DFT results

| Formula | Symmetry | Case | Functional | Remark | Substitutional energy [eV] |
|---|---|---|---|---|---|
| Si5C2Ge3 | Cm | In substituting for Si (site 2 of 5), 1 in 15 | PBE | - | -1.21 |
| AlB2-type YB2 | P6/mmm | nitrogen on the boron site (NB), -1% (0001) epitaxial strain, dopant fraction 1/16 | TPSS | doubtful: it includes the strain energy of another functional's geometry | 0.13 |
| AlB2-type TiB2 | P6/mmm | molybdenum on the titanium site (MoTi), 1 out of 8 | PET-OMat-S (machine-learned potential) | - | 1.77 |
| InGa4As5 | R3m | Hg substituting for Ga (site 1 of 4), 1 in 16 | PBEsol | - | 1.31 |
| β-Li3PO4 | - | magnesium on the lithium site (MgLi) (site 1 of 2), 1 out of 12 | PET-OMat-S (machine-learned potential) | - | 1.26 |
| CdO | Fm-3m | phosphorus on the oxygen site (PO), 1 out of 16 | PBE | - | 3.87 |
| Sc3BIn | R-3m | carbon on the boron site (CB), 1 out of 7 | PET-OMat-S (machine-learned potential) | - | -1.53 |
| B2 TiRu | Pm-3m | Sc substituting for Ti, 1 in 16 | r2SCAN | doubtful | 0.36 |
| C15 ZrV2 | Fd-3m | chromium on the vanadium site (Cr_V), 1 out of 16 | RPBE | doubtful: it includes the strain energy of another functional's geometry | -0.22 |
| TiMoS2Te2 | P3m1 | chlorine on the sulfur site (ClS) (next to 3 Mo), 1 out of 8 | rev-vdW-DF2 | - | 0.50 |
| beta-AgI | P63mc | Se substituting for I, 1 in 18 | LDA | doubtful: it includes the strain energy of another functional's geometry | 1.36 |
| Y3In2N5 | R-3m | Cd substituting for In, 1 in 6 | r2SCAN | - | 1.82 |